Calculated properties

| Formula | Symmetry | System | Functional | Remark | Result | experiment |
|---|---|---|---|---|---|---|
| Cr2AlN | P6_3/mmc | - | PET-OMat-S (machine-learned potential) | - | G_VRH 66.47 GPa; VRH Young's modulus 167.8 GPa; single-crystal elastic constant C11 191.8 GPa; single-crystal elastic constant C12 20.62 GPa; single-crystal elastic constant C13 150.4 GPa; single-crystal elastic constant C33 299.3 GPa | - |
| Pt2RhCo4Ni | P4/mmm | - | GGA-PBEsol | - | G_VRH 121.3 GPa; VRH Young's modulus 311.8 GPa; single-crystal elastic constant C11 353.1 GPa; single-crystal elastic constant C12 201.8 GPa; single-crystal elastic constant C13 182.7 GPa; single-crystal elastic constant C33 339.6 GPa | - |
| YMnCuP2 | I-4m2 | - | MACE-MPA-0 (machine-learned potential) | not the ground state | G_VRH 53.98 GPa; VRH Young's modulus 135.9 GPa; single-crystal elastic constant C11 185.8 GPa; single-crystal elastic constant C12 84.09 GPa; single-crystal elastic constant C13 57.28 GPa; single-crystal elastic constant C33 113.5 GPa | - |
| FeIr2Rh | I-4m2 | - | SevenNet-l3i5 (machine-learned potential) | - | G_VRH 102.4 GPa; VRH Young's modulus 272.0 GPa; single-crystal elastic constant C11 340.6 GPa; single-crystal elastic constant C12 264.2 GPa; single-crystal elastic constant C13 204.0 GPa; single-crystal elastic constant C33 348.2 GPa | - |
| CsSrBi | P4/nmm | - | LDA | - | G_VRH 7.21 GPa; VRH Young's modulus 18.94 GPa; single-crystal elastic constant C11 30.58 GPa; single-crystal elastic constant C12 6.53 GPa; single-crystal elastic constant C13 12.63 GPa | - |
| Nb3Co8Zn | P3m1 | - | PET-OMat-S (machine-learned potential) | - | G_VRH 82.44 GPa; VRH Young's modulus 216.7 GPa; single-crystal elastic constant C11 336.6 GPa; single-crystal elastic constant C12 140.8 GPa; single-crystal elastic constant C13 118.3 GPa; single-crystal elastic constant C33 322.0 GPa | - |
| WZnAl2 | I4/mmm | - | PET-OMAD-S (machine-learned potential) | - | G_VRH 90.40 GPa; VRH Young's modulus 224.8 GPa; single-crystal elastic constant C11 236.7 GPa; single-crystal elastic constant C12 154.9 GPa; single-crystal elastic constant C13 59.40 GPa; single-crystal elastic constant C33 293.9 GPa | - |
| Cs2CuBrCl6 | I4/mmm | - | PET-OMAD-S (machine-learned potential) | - | G_VRH 6.56 GPa; VRH Young's modulus 17.14 GPa; single-crystal elastic constant C11 27.62 GPa; single-crystal elastic constant C12 21.32 GPa; single-crystal elastic constant C13 1.03 GPa; single-crystal elastic constant C33 32.66 GPa | - |
| Nb3Cu | Cmmm | - | SevenNet-0 (machine-learned potential) | - | G_VRH 24.43 GPa; VRH Young's modulus 69.27 GPa; Poisson's ratio (Voigt–Reuss–Hill average) 0.418; speed of sound (longitudinal, polycrystalline) 4.560 km/s; polycrystalline transverse sound velocity 1.715 km/s; elastic Debye temperature θ_D 224.8 K | - |
| CS2 | P42/mnm | - | PET-MAD-S 1.6+D3(BJ) (machine-learned potential) | doubtful: it relaxed to a cell whose proportions differ from the given one's by over 8% | G_VRH 2.93 GPa; VRH Young's modulus 7.22 GPa; single-crystal elastic constant C11 7.45 GPa; single-crystal elastic constant C12 2.66 GPa; single-crystal elastic constant C13 3.25 GPa; single-crystal elastic constant C33 7.33 GPa | - |
| ZnInGaSe2Te2 | C2 | - | PET-OMat-S (machine-learned potential) | - | G_VRH 17.33 GPa; VRH Young's modulus 43.38 GPa; Poisson's ratio (Voigt–Reuss–Hill average) 0.252; speed of sound (longitudinal, polycrystalline) 3.175 km/s; polycrystalline transverse sound velocity 1.829 km/s; elastic Debye temperature θ_D 193.8 K | - |
| InAlO3 | Pm-3m | - | SevenNet-0 (machine-learned potential) | - | G_VRH 68.75 GPa; VRH Young's modulus 183.9 GPa; single-crystal elastic constant C11 268.3 GPa; single-crystal elastic constant C12 148.1 GPa; single-crystal elastic constant C44 75.21 GPa; Poisson's ratio (Voigt–Reuss–Hill average) 0.337 | - |
| Mn4Fe2GeSi | P-4m2 | - | MACE-MPA-0 (machine-learned potential) | - | G_VRH 84.15 GPa; VRH Young's modulus 212.0 GPa; single-crystal elastic constant C11 294.4 GPa; single-crystal elastic constant C12 26.79 GPa; single-crystal elastic constant C13 119.2 GPa; single-crystal elastic constant C33 204.0 GPa | - |
| In3Ga3Se4Te2 | Cm | - | PET-MAD-S 1.6+D3(BJ) (machine-learned potential) | - | G_VRH 16.29 GPa; VRH Young's modulus 40.93 GPa; Poisson's ratio (Voigt–Reuss–Hill average) 0.257 | - |
| LaAuCdAs2 | P3m1 | - | HSE | - | G_VRH 18.27 GPa; VRH Young's modulus 48.79 GPa; single-crystal elastic constant C11 134.1 GPa; single-crystal elastic constant C12 36.94 GPa; single-crystal elastic constant C13 16.02 GPa; single-crystal elastic constant C33 68.66 GPa | - |
| WAlSe4 | C2/m | - | PET-MAD-S 1.6 (machine-learned potential) | - | G_VRH 38.39 GPa; VRH Young's modulus 94.79 GPa; Poisson's ratio (Voigt–Reuss–Hill average) 0.235; speed of sound (longitudinal, polycrystalline) 4.065 km/s; polycrystalline transverse sound velocity 2.393 km/s; elastic Debye temperature θ_D 282.9 K | - |
| tetragonal zircon BiVO4 | I41/amd | - | PET-MAD-S 1.6 (machine-learned potential) | - | G_VRH 36.68 GPa; VRH Young's modulus 99.41 GPa; single-crystal elastic constant C11 194.4 GPa; single-crystal elastic constant C12 45.26 GPa; single-crystal elastic constant C13 77.37 GPa; single-crystal elastic constant C33 264.1 GPa | - |
| Mn3Pd2Ni | Imma | - | PET-OMat-S (machine-learned potential) | - | G_VRH 39.71 GPa; VRH Young's modulus 107.1 GPa; Poisson's ratio (Voigt–Reuss–Hill average) 0.349; speed of sound (longitudinal, polycrystalline) 4.485 km/s; polycrystalline transverse sound velocity 2.161 km/s; elastic Debye temperature θ_D 298.7 K | - |
| BeMnO2 | I-42d | constrained to the BeMgO2 lattice | GGA-PBEsol | - | G_VRH 61.77 GPa; VRH Young's modulus 168.1 GPa; single-crystal elastic constant C11 287.9 GPa; single-crystal elastic constant C12 177.4 GPa; single-crystal elastic constant C13 176.8 GPa; single-crystal elastic constant C33 206.6 GPa | - |
| Cu2SnSiP4 | I-4 | - | PET-OMat-S (machine-learned potential) | - | G_VRH 22.44 GPa; VRH Young's modulus 61.56 GPa; single-crystal elastic constant C11 94.41 GPa; single-crystal elastic constant C12 76.18 GPa; single-crystal elastic constant C13 67.97 GPa; single-crystal elastic constant C33 106.5 GPa | - |
| Ba4SrO5 | I4/m | - | MACE-MPA-0 (machine-learned potential) | - | G_VRH 36.79 GPa; VRH Young's modulus 93.07 GPa; single-crystal elastic constant C11 116.4 GPa; single-crystal elastic constant C12 41.21 GPa; single-crystal elastic constant C13 39.58 GPa; single-crystal elastic constant C33 119.8 GPa | - |
| NaAg3TiTe4 | P-43m | - | SevenNet-l3i5 (machine-learned potential) | - | G_VRH 5.65 GPa; VRH Young's modulus 15.86 GPa; single-crystal elastic constant C11 33.28 GPa; single-crystal elastic constant C12 24.85 GPa; single-crystal elastic constant C44 6.87 GPa; Poisson's ratio (Voigt–Reuss–Hill average) 0.404 | - |
| Hg2SnSiP4 | I-4 | constrained to the Hg2GeSiP4 lattice | r²SCAN | - | G_VRH 37.33 GPa; VRH Young's modulus 99.65 GPa; single-crystal elastic constant C11 136.6 GPa; single-crystal elastic constant C12 80.38 GPa; single-crystal elastic constant C13 86.81 GPa | - |
| anti-Ruddlesden–Popper Ca4As2O | I4/mmm | - | GGA-PBEsol | - | G_VRH 43.81 GPa; VRH Young's modulus 106.2 GPa; Poisson's ratio (Voigt–Reuss–Hill average) 0.213; speed of sound (longitudinal, polycrystalline) 5.866 km/s; polycrystalline transverse sound velocity 3.544 km/s | - |
| Mn3FeCo2 | P4/mmm | - | MEAM (force field) | - | G_VRH 45.31 GPa; VRH Young's modulus 124.8 GPa; single-crystal elastic constant C11 183.9 GPa; single-crystal elastic constant C12 167.9 GPa; single-crystal elastic constant C13 153.4 GPa; single-crystal elastic constant C33 211.7 GPa | - |
| NaAlSiO4 | C2 | - | SevenNet-l3i5 (machine-learned potential) | - | G_VRH 33.93 GPa; VRH Young's modulus 83.97 GPa; ω_max(Γ) of the simulation cell 1029 1/cm; ΔE relative to the I-4 ordered structure (100% unlike pairs) 39.33 meV/atom; Poisson's ratio (Voigt–Reuss–Hill average) 0.237; speed of sound (longitudinal, polycrystalline) 6.357 km/s | NaAlSiO4 (nepheline, P63): shear modulus = 31.2 GPa (natural mineral, Vishnevya Mts), Young's modulus = 77.4 GPa (natural mineral, Vishnevya Mts), Poisson's ratio = 0.24 (natural mineral, Southeast Tuva) |
| IrCo5Ni | Cmcm | - | MACE-MPA-0 (machine-learned potential) | - | G_VRH 111.6 GPa; VRH Young's modulus 286.2 GPa; ω_max(Γ) of the simulation cell 221.8 1/cm; ΔE relative to the I4mm configuration -31.82 meV/atom; Poisson's ratio (Voigt–Reuss–Hill average) 0.283; speed of sound (longitudinal, polycrystalline) 5.727 km/s | - |
| K2TlAs | Amm2 | - | GGA-PBEsol | - | G_VRH 8.00 GPa; VRH Young's modulus 20.72 GPa; Poisson's ratio (Voigt–Reuss–Hill average) 0.295; speed of sound (longitudinal, polycrystalline) 2.559 km/s; polycrystalline transverse sound velocity 1.381 km/s; elastic Debye temperature θ_D 139.8 K | - |
| NaIn3As2S2 | P-4m2 | - | PET-MAD-S 1.6 (machine-learned potential) | - | G_VRH 16.00 GPa; VRH Young's modulus 42.86 GPa; single-crystal elastic constant C11 81.13 GPa; single-crystal elastic constant C12 19.94 GPa; single-crystal elastic constant C13 35.02 GPa; single-crystal elastic constant C33 58.39 GPa | - |
| NaAg3HfTe4 | P-43m | - | SevenNet-l3i5 (machine-learned potential) | - | G_VRH 7.38 GPa; VRH Young's modulus 20.34 GPa; single-crystal elastic constant C11 37.47 GPa; single-crystal elastic constant C12 22.91 GPa; single-crystal elastic constant C44 7.45 GPa; Poisson's ratio (Voigt–Reuss–Hill average) 0.378 | - |
| YGaSnSi | P4/mmm | - | SevenNet-l3i5 (machine-learned potential) | - | G_VRH 9.67 GPa; VRH Young's modulus 27.45 GPa; single-crystal elastic constant C11 76.09 GPa; single-crystal elastic constant C12 54.70 GPa; single-crystal elastic constant C13 44.19 GPa; single-crystal elastic constant C33 71.52 GPa | - |
| Co2NiGa3 | P4/mmm | - | MACE-MPA-0 (machine-learned potential) | doubtful: it relaxed to a cell whose proportions differ from the given one's by over 8% | G_VRH 61.07 GPa; VRH Young's modulus 163.4 GPa; single-crystal elastic constant C11 213.0 GPa; single-crystal elastic constant C12 146.9 GPa; single-crystal elastic constant C13 145.7 GPa; single-crystal elastic constant C33 207.2 GPa | - |